When Ga2O3 (β, C2/m) is measured, the electron mass is 0.28 m_e (isotropic average, n-type, optical Hall effect). Within r2SCAN, Ga2O3 (space group R-3) is found to have an electron mass (in the ab plane) of 0.26 m_e and an electron mass (along c) of 0.29 m_e.